formula; symmetry; case; theory; DOS within ~0.2 eV of EF [states/eV per atom]
intermetallic NbCo3Al2; P4/mmm; (101)-oriented surface, 10.6 Å thick film; r2SCAN+rVV10; 0.596